Calculated properties

Compound  Symmetry  Method  Remark  Formation energy per atom [eV atom⁻¹]
BaCa3ZnAg  Imm2  HSE  -  -0.13
NaSnH  #40  r²SCAN  -  -0.13
WMoIrRu  #47  r²SCAN+SOC  -  -0.13
SrPt₂GeAl  #119  MS0  -  -0.93
CaAgZn2  R-3m  r²SCAN+SOC  -  -0.19
BeSiSb₂  #122  SCAN+rVV10  -  0.08
BaSe₂S  #113  r²SCAN  -  -1.22
Cs₂Na₃LiAs₂  #6  r²SCAN  -  -0.54
Ta₅NbN₆  #44  r²SCAN  -  -1.36
In2Al2N3As  Pmm2  HSE  -  -0.39
Pb₇S₅Se₂  #166  rMS-RPBEl  -  -0.43
ScZrSnN  #186  mBEEF  doubtful: it includes the strain energy of another functional's geometry  -1.30
TaMoSi  #63  AM05  doubtful: it includes the strain energy of another functional's geometry  -0.40
GaAlAsBi  #156  GGA-PBEsol  -  -0.09
TaNbC₂  #59  rSCAN  doubtful: it includes the strain energy of another functional's geometry  -0.74
LaIn₂BiS₄  #10  PET-OMat-S (machine-learned potential)  -  -0.90
In2SeS  Cm  DFT-LDA  doubtful: it includes the strain energy of another functional's geometry  -0.57
La₂AuNi₂  #71  PET-OMat-S (machine-learned potential)  -  -0.50
GaAl2Sb3  Cmc21  PET-MAD-S 1.6 (machine-learned potential)  -  -0.24
Al₅N₄As  #44  GGA-PBEsol  -  -1.07
Zn2Ga3InO8  R-3m  DFT-LDA  doubtful: it includes the strain energy of another functional's geometry  -2.02
Cd₅ZnTe₄Se₂  #8  mBEEF  doubtful: it includes the strain energy of another functional's geometry  -0.58
Sc3Pt2Au  P4/mmm  DFT-LDA  doubtful: it includes the strain energy of another functional's geometry  -1.09
InGa₃AsSb₃  #156  DFT-LDA  -  -0.11